Within PBEsol, InGa₂PSb₂ in P3m1 is found to have a density of states within about 0.2 eV of the Fermi energy of 0.088 states/eV per atom.